Computed values

| formula | symmetry | case | method | result |
|---|---|---|---|---|
| ordered MgS0.6Te0.4 | Immm | - | PBEsol | G_Hill 42.04 GPa; aggregate Young's modulus Y (VRH) 103.2 GPa; max. Γ phonon freq. (computed cell) 322.1 cm^-1; Poisson's ratio (Hill) 0.227; longitudinal wave speed cL in a polycrystal 5.599 km/s; S-wave velocity of the polycrystalline material 3.328 km/s |
| Al2 As7 Ga1 In4 | R3m | neutral vacancy on the arsenic sublattice (VAs) (site 2 of 7), supercell size: 42 atoms | r²SCAN | mean radial displacement of the defect's first coordination shell (positive outward) -0.148 Å; maximum host-atom displacement Δr_max 0.852 Å |